First-principles data

Within r²SCAN, Ca2 Cu3 (space group Immm) is found to have a ρ of 4.543 g cm⁻³, a mean NN distance of 2.719 Å, a cell length a of 4.338 Å, a lattice constant b of 5.063 Å, a length of lattice vector c of 9.014 Å and a mean radius of the first coordination shell around the copper site of 2.782 Å.
Within r²SCAN, In2Ga2BN5 (space group I-4m2) is found to have a ρ of 6.433 g cm⁻³, a mean NN distance of 1.915 Å, a cell length a of 3.141 Å, a length of lattice vector c of 23.55 Å and a mean radius of the first coordination shell around the nitrogen site of 1.935 Å.
Cd3BeS3Te (space group R3m) was studied in HSE06, where its ρ equals 4.862 g cm⁻³, its mean NN distance equals 2.336 Å, its cell length a equals 8.118 Å, its length of lattice vector c equals 10.23 Å and its mean bond length between the Be site and its 4 nearest neighbours equals 2.234 Å.
Al2 In3 N2 P3 (space group R3m) was studied in r²SCAN, where its ρ equals 4.480 g cm⁻³, its mean NN distance equals 2.215 Å, its cell length a equals 3.767 Å, its length of lattice vector c equals 47.00 Å and its mean bond length between the N site and its 4 nearest neighbours equals 2.191 Å.